Calculated properties

[revPBE] PdPtSn2 in Pmn21: density of states within about 0.2 eV of the Fermi level = 0.280 states/eV per atom
[rev-vdW-DF2] Ta2MoRu3Si3 in Amm2 (remark: doubtful: the average over energy may be far from the value at the Fermi level itself, and can even change the other way): density of states within about 0.2 eV of the Fermi level = 0.688 states/eV per atom
[DFT (PBE)] SiGe in Cm, (001) plane strained biaxially by +2%: longest distance from Si to its first shell of neighbours = 2.475 Å, strain normal to the (001) plane = -0.769 %
[r2SCAN meta-GGA] AgCuAl3 in Cm, ε_[100] = +2.4%, uniaxial: volume = 15.2 Å³ per atom
[DFT (PBE)] pyrite-type PdSe2, (111) plane strained biaxially by -1.5%: lattice constant a = 6.245 Å, density = 7.213 g/cm³, mean distance to the nearest neighbour = 2.489 Å, shortest distance from Se to its first shell of neighbours = 2.426 Å, longest distance from Se to its first shell of neighbours = 2.640 Å, strain normal to the (111) plane = 1.772 % [experiment: unstrained PdSe2 (distorted pyrite-type orthorhombic, Pbca): density = 6.77 g/cm³]
[DFT (PBEsol)] InAl3N4 in P3m1, at 5 GPa: lowest optical phonon at the zone centre (negative if imaginary) = 92.45 cm⁻¹, mean electronic relative permittivity = 5.302, long-wavelength refractive index (mean over directions) = 2.303
[DFT (PBEsol)] HfWV2Si4 in Pm: volume = 14.2 Å³ per atom
[r2SCAN meta-GGA] CsRb2CrF7 in P4/mbm: net magnetic moment = 0.18 μB per atom
[rSCAN] TaNiAl2 in I-4m2, ε_[110] = +3%, uniaxial: density of states within about 0.2 eV of the Fermi level = 0.719 states/eV per atom, mean Fermi velocity = 3.258 10⁵ m/s
[HSE06 hybrid DFT] BiRuAl2O6 in R3: net magnetic moment = 0.10 μB per atom
[DFT (PBE)] TiNbO4 in I-4m2, +0.8% biaxial strain in the (001) plane: volume = 12.6 Å³ per atom
[DFT-LDA] CuGeAl2Te5 in P3m1: formation energy = -0.21 eV per atom